DFT results

Calculations on GdCuSnTe<sub>3</sub> (space group #63) with r²SCAN+rVV10 yield a theoretical bandgap energy of 0.60 eV. With DFT (r2SCAN), we obtain for Ti<sub>6</sub>RhSb<sub>2</sub> (space group #189) a small-sphere absorption in water over the 400–700 nm range of 14 μm²/μm³ and a small-sphere absorption in water over the 700–1350 nm range of 4.3 μm²/μm³. Calculations on HfTi<sub>3</sub>Al<sub>3</sub> (space group #176) with DFT (r2SCAN) yield a CIE L* of 78, a color coordinate a* of 1, a CIE b* of -2 and a colour coordinate C* (CIELAB) of 2. Calculations on Cd<sub>2</sub>Fe<sub>3</sub>O<sub>8</sub> (space group #5) with r²SCAN+U shifted to the HSE06 gap yield a refractive index in the long-wavelength limit of 2.73, an ion-clamped dielectric constant of 7.47, an index of refraction at 589 nm of 3.05, a Δn(λ → ∞) of 0.182, a birefringence at 589 nm of 0.426 and an energy at which direct absorption first reaches 1 per micrometre of 1.52 eV.